Simulation summary

1. Y3Mg2Sb3O14 (space group R-3m, no. 166): DFT-r2SCAN bulk over shear modulus 1.67, longitudinal sound speed 7.44 km/s, transverse sound speed 4.29 km/s, mean sound speed 4.77 km/s, Debye temperature 618 K, minimum lattice thermal conductivity 1.7 W/(m K)